First-principles data

- ZnWO4 (space group P2/c), +2% uniaxial strain parallel to [001]: HSE06 calculated band gap 4.46 eV
- CsAgCdSe2 (space group I-4m2), keeping the CsAgCdTe2 lattice: evGW0@r²SCAN calculated band gap 1.83 eV
- Ni2AuCuSn4 (space group P-3m1): HSE06 bulk modulus 104 GPa
- TaMoSi (space group Pnma): vdW-DF-cx density of states within about 0.4 eV of the Fermi level 0.674 states/eV per atom
- C8O4S2 (space group Pnnm), keeping the C8O4Se2 lattice: HSE06+D3 (remark: doubtful: it relaxed to a cell whose proportions differ from the given one's by over 8%) calculated smallest direct gap 2.405 eV
- Hg2Sn2S3Te (space group P4mm): LDA density of states within about 0.2 eV of the Fermi level 0.352 states/eV per atom
- PuAl2 (space group Cmmm): MS1 largest spin moment on one atom 4.852 μB
- Co4Pd (space group R-3m): PBEsol+DMFT largest lasting moment of a d shell in the paramagnet 1.039 μB, largest instantaneous moment of a d shell 1.704 μB, mass enhancement of the quasiparticles 2.480
- ZrS2 (space group P63/mmc): r²SCAN+D3(BJ) median energy of the optical transitions 4.942 eV
- GaAl2Bi3 (space group P3m1): r2SCAN volume 32.2 Å³ per atom
- PtMnO2 (space group R-3m): PBEsol (remark: doubtful) formation energy -1.21 eV per atom
- Na2Ge4O9 (space group Pca21): r2SCAN calculated band gap 3.33 eV
- CSe2 (space group P-3m1): RPA@r²SCAN energy relative to the Cmce structure 821.4 meV/atom
- C6H6In2F2O4 (space group P-1), P = 2 GPa: rVV10 mean electron effective mass 0.93 electron masses
- GeI2 (space group P63mc), keeping the GeAt2 lattice: rev-vdW-DF2 hole mass (harmonic mean over directions) 1.673 m_e
- Hf5Cd3 (space group P4/mmm): PET-OMat-S (machine-learned potential) elastic constant C44 64.03 GPa, Poisson's ratio (Hill average) 0.292, longitudinal speed of sound in a polycrystal 3.436 km/s, transverse speed of sound in a polycrystal 1.861 km/s, elastic Debye temperature 221.4 K